We ran r²SCAN+U on GaCrNbO6 in P42nm and found that its m_e* (DOS) is 4.7 m₀, its effective density of states in the conduction band at 300 K is 2.6e+20 per cm³, its energy distance to the next-lowest conduction band with the same spin orientation is 0.00 eV, its energy distance to the bottom of the conduction band of opposite spin is 1.66 eV, its hole effective mass is 2.8 m₀ and its hole DOS effective mass is 2.3 m₀.
When potassium copper sulfide (K3CuS2) in R-3c, rhombohedral is calculated with r²SCAN+rVV10, the m_e* (DOS) is 0.47 m₀, the effective density of states in the conduction band at 300 K is 8.1e+18 per cm³, the energy difference between the first and second conduction bands is 0.87 eV, the hole effective mass is 13 m₀, the hole DOS effective mass is 20 m₀ and the N_V (300 K) is 2.2e+21 per cm³.